{"compound": "(100)-oriented half-Heusler TiPtSn surface", "space_group": "F-43m", "method": "r2SCAN", "surface energy σ [J m-2]": 1.95}